DFT results

We ran dielectric-dependent r2SCAN hybrid on r2SCAN geometries on the screw-oriented perfect dislocation in cubic AlSb (F4̄3m) (Burgers vector 1/2⟨110⟩, line along ⟨110⟩, core structure: shuffle set, in the middle of a six-membered ring, dipole array with cores 21 Å apart) (remark: the same calculation in HSE06 missed its lab check) and found that its E_HOMO − E_VBM(bulk), with bulk Eg = 1.92 eV is 0.23 eV and its LUMO energy above the bulk valence-band edge, with a bulk bandgap of 1.92 eV is 1.45 eV.
We ran dielectric-dependent r2SCAN hybrid on r2SCAN geometries on the positive Frank partial dislocation in cubic GaSb (F4̄3m) ((111) stacking fault bounded by 1/3⟨111⟩ partials running along ⟨110⟩, minimum-energy core found, arrayed dipoles with a core-to-core spacing of 22 Å) (remark: the same calculation in HSE06 missed its lab check; the cell has little or no gap, so it may not be converged; an electronic state is unsure) and found that its topmost filled level over both cores, measured from the top of the bulk valence band, at a bulk gap of 0.7 eV is 0.17 eV and its E_LUMO − E_VBM(bulk), lowest over both cores (bulk Eg = 0.7 eV) is 0.34 eV.
We ran dielectric-dependent r2SCAN hybrid on r2SCAN geometries on the screw-oriented perfect dislocation in cubic Si (Fd3̄m) (Burgers vector 1/2⟨110⟩, line along ⟨110⟩, core structure: shuffle set, in the middle of a six-membered ring, dipole array with cores 19 Å apart) (remark: the same calculation in HSE06 missed its lab check) and found that its E_HOMO − E_VBM(bulk), with bulk Eg = 1.14 eV is 0.26 eV and its LUMO energy above the bulk valence-band edge, with a bulk bandgap of 1.14 eV is 0.82 eV.
We ran dielectric-dependent r2SCAN hybrid on r2SCAN geometries on the 60° perfect dislocation in cubic Ge (Fd3̄m) (Burgers vector 1/2⟨110⟩, line along ⟨110⟩, glide plane (111), core structure: glide set, with a 5/7 ring and its core atoms paired along the line, dipole array with cores 20 Å apart) (remark: the same calculation in HSE06 missed its lab check; the cell has little or no gap, so it may not be converged; an electronic state is unsure) and found that its E_HOMO − E_VBM(bulk), with bulk Eg = 0.59 eV is 0.11 eV and its LUMO energy above the bulk valence-band edge, with a bulk bandgap of 0.59 eV is 0.19 eV.
When the perfect 60° dislocation in ZnTe (F-43m) (Burgers vector 1/2⟨110⟩, line along ⟨110⟩, glide plane (111), lowest core structure found, dipole array with cores 20 Å apart) is calculated with r²SCAN (remark: the same calculation in HSE06 missed its lab check), the topmost filled level over both cores, measured from the top of the bulk valence band, at a bulk gap of 1.8 eV is 0.48 eV and the E_LUMO − E_VBM(bulk), lowest over both cores (bulk Eg = 1.8 eV) is 1.52 eV.
We ran dielectric-dependent r2SCAN hybrid on r2SCAN geometries on the 90° Shockley partial dislocation in cubic GaP (F4̄3m) (Burgers vector 1/6⟨112⟩, line along ⟨110⟩, glide plane (111), core structure: glide set, with the single-period reconstruction, dipole array with cores 19 Å apart) (remark: the same calculation in HSE06 missed its lab check; the cell has little or no gap, so it may not be converged) and found that its topmost filled level over both cores, measured from the top of the bulk valence band, at a bulk gap of 2.35 eV is 0.63 eV and its E_LUMO − E_VBM(bulk), lowest over both cores (bulk Eg = 2.35 eV) is 1.14 eV.
When the 30° Shockley partial in ZnS (F-43m) (Burgers vector 1/6⟨112⟩, line along ⟨110⟩, glide plane (111), core structure: glide set, unreconstructed, dipole array with cores 18 Å apart) is calculated with r²SCAN (remark: the same calculation in HSE06 missed its lab check), the topmost filled level over both cores, measured from the top of the bulk valence band, at a bulk gap of 2.71 eV is 0.99 eV and the E_LUMO − E_VBM(bulk), lowest over both cores (bulk Eg = 2.71 eV) is 2.47 eV.
When the perfect basal screw dislocation in AlN (P63mc) (Burgers vector 1/3⟨11-20⟩, line along ⟨11-20⟩, core structure: glide set, reconstructed with a double period, dipole array with cores 15 Å apart) is calculated with r²SCAN (remark: the same calculation in HSE06 missed its lab check), the E_HOMO − E_VBM(bulk), with bulk Eg = 4.91 eV is 1.78 eV and the LUMO energy above the bulk valence-band edge, with a bulk bandgap of 4.91 eV is 4.29 eV.
We ran r²SCAN on the 90° Shockley partial dislocation in cubic BAs (F4̄3m) (Burgers vector 1/6⟨112⟩, line along ⟨110⟩, glide plane (111), core structure: glide set, with the double-period reconstruction, dipole array with cores 17 Å apart) (remark: the same calculation in HSE06 missed its lab check) and found that its topmost filled level over both cores, measured from the top of the bulk valence band, at a bulk gap of 1.4 eV is 0.11 eV and its E_LUMO − E_VBM(bulk), lowest over both cores (bulk Eg = 1.4 eV) is 0.54 eV.
We ran r²SCAN on the 30° Shockley partial dislocation in cubic BP (F4̄3m) (Burgers vector 1/6⟨112⟩, line along ⟨110⟩, glide plane (111), core structure: shuffle set, without the glide set's core column, dipole array with cores 15 Å apart) (remark: the same calculation in HSE06 missed its lab check) and found that its topmost filled level over both cores, measured from the top of the bulk valence band, at a bulk gap of 1.42 eV is 0.38 eV and its E_LUMO − E_VBM(bulk), lowest over both cores (bulk Eg = 1.42 eV) is 0.59 eV.